Simulation summary

Q: What does HSE06 on r2SCAN geometries give for an O atom (bonded to 1 In, 2 Ga and 1 Zn; 3.51 Å from the defect) at interstitial H (charge -1; as H on metal; nearest metals In at 1.8 Å, Zn at 2.0 Å, Zn at 2.5 Å, Ga at 3.2 Å and Zn at 3.2 Å) in a-InGaZnO₄ obtained at a quenching rate of 270 K ps⁻¹ (remark: such values missed their lab check; a learned potential made the glass; usually not the lowest form at this charge; includes a lasting rearrangement of the glass)?
A: The quadrupole coupling C_Q of ¹⁷O is 2.95 MHz.